crystal  case  theory  remark  shortest adsorbate–surface Br–Hf distance [Å]  shortest adsorbate–surface H–O distance [Å]  shortest O-H···Br hydrogen bond length, from surface H to acceptor Br [Å]
HBr adsorbed on bare monoclinic HfO2(001)  coverage 0.95 per nm², reacted: split into Br (on Hf) and H (on O), 1 Br-H bond opened  r2SCAN+rVV10  the surface is metastable, as it has a lower form  2.57  0.96  2.49